Simulation summary

Formula  Symmetry  System  Functional  Remark  Result
α-aluminum oxide  R$\bar{3}$c  germanium substituting for aluminum complexed with carbon substituting for aluminum, in its lowest form at each charge  DD-r2SCAN  not checked against measurements  algebraically smallest eigenvalue of P$_{ij}$, the elastic dipole tensor, in the +2 charge state with E$_F$ at the valence-band edge (positive if the crystal expands) -5.3 eV; elastic dipole P$_{mid}$ (intermediate eigenvalue, positive for outward expansion of the crystal), charge +2, E$_F$ = VBM -5.3 eV; largest principal value of the elastic dipole tensor in charge state +2 with the Fermi level at the VBM (positive for lattice expansion) 22.7 eV
alpha-gallium(III) nitride  -  beryllium in an interstitial position complexed with indium substituting for gallium, in its lowest form at each charge  DD-r2SCAN  not checked against measurements  algebraically smallest eigenvalue of P$_{ij}$, the elastic dipole tensor, in the +2 charge state with E$_F$ at the valence-band edge (positive if the crystal expands) 17.6 eV; elastic dipole P$_{mid}$ (intermediate eigenvalue, positive for outward expansion of the crystal), charge +2, E$_F$ = VBM 17.7 eV; largest principal value of the elastic dipole tensor in charge state +2 with the Fermi level at the VBM (positive for lattice expansion) 19.3 eV
monoclinic zirconium dioxide  -  scandium substituting for zirconium complexed with carbon substituting for oxygen, in its lowest form at each charge  DD-r2SCAN  the pair may not be bound; not checked against measurements  algebraically smallest eigenvalue of P$_{ij}$, the elastic dipole tensor, in the -3 charge state with E$_F$ at the valence-band edge (positive if the crystal expands) 6.3 eV; elastic dipole P$_{mid}$ (intermediate eigenvalue, positive for outward expansion of the crystal), charge -3, E$_F$ = VBM 9.2 eV; largest principal value of the elastic dipole tensor in charge state -3 with the Fermi level at the VBM (positive for lattice expansion) 22.2 eV
quartz (silicon dioxide)  P3$_2$21  tin substituting for silicon complexed with magnesium substituting for silicon, in its lowest form at each charge  HSE06  the supercell may bias an open shell's anisotropy; not checked against measurements  algebraically smallest eigenvalue of P$_{ij}$, the elastic dipole tensor, in the -1 charge state with E$_F$ at the valence-band edge (positive if the crystal expands) -4.8 eV; elastic dipole P$_{mid}$ (intermediate eigenvalue, positive for outward expansion of the crystal), charge -1, E$_F$ = VBM 2.4 eV; largest principal value of the elastic dipole tensor in charge state -1 with the Fermi level at the VBM (positive for lattice expansion) 11.4 eV
4H-silicon carbide  -  phosphorus substituting for carbon complexed with aluminum substituting for silicon, in its lowest form at each charge  HSE06  not checked against measurements  algebraically smallest eigenvalue of P$_{ij}$, the elastic dipole tensor, in the 0 charge state (positive if the crystal expands) 18.5 eV; median of the three elastic dipole tensor eigenvalues for the defect with charge 0 (positive when the crystal tends to expand) 22.6 eV; elastic dipole tensor, max. principal value (q = 0, > 0 for expansion) 22.6 eV
zinc-blende InP  F-43m  P on In's site next to Sn on In's site, in its lowest form at each charge  HSE06  -  algebraically smallest eigenvalue of P$_{ij}$, the elastic dipole tensor, in the +1 charge state with E$_F$ at the valence-band edge (positive if the crystal expands) -7.8 eV; elastic dipole P$_{mid}$ (intermediate eigenvalue, positive for outward expansion of the crystal), charge +1, E$_F$ = VBM -7.6 eV; largest principal value of the elastic dipole tensor in charge state +1 with the Fermi level at the VBM (positive for lattice expansion) 2.3 eV
β-gallium(III) oxide  -  oxygen interstitial complexed with hafnium substituting for gallium, in its lowest form at each charge  HSE06  not checked against measurements  algebraically smallest eigenvalue of P$_{ij}$, the elastic dipole tensor, in the +1 charge state with E$_F$ at the valence-band edge (positive if the crystal expands) 13.8 eV; elastic dipole P$_{mid}$ (intermediate eigenvalue, positive for outward expansion of the crystal), charge +1, E$_F$ = VBM 17.4 eV; largest principal value of the elastic dipole tensor in charge state +1 with the Fermi level at the VBM (positive for lattice expansion) 20.1 eV
monoclinic HfO2  P21/c  La on Hf's site next to W on Hf's site, in its lowest form at each charge  DD-r2SCAN  the supercell may bias an open shell's anisotropy; not checked against measurements  algebraically smallest eigenvalue of P$_{ij}$, the elastic dipole tensor, in the 0 charge state (positive if the crystal expands) 6.7 eV; median of the three elastic dipole tensor eigenvalues for the defect with charge 0 (positive when the crystal tends to expand) 14.0 eV; elastic dipole tensor, max. principal value (q = 0, > 0 for expansion) 16.8 eV